Calculated properties

formula, symmetry, case, method, N(E) within ~0.4 eV of EF [states/eV per atom]
AlGaP2, P4/mmm, "neutral P interstitial, 32-atom cell", DFT-PBE, 0.292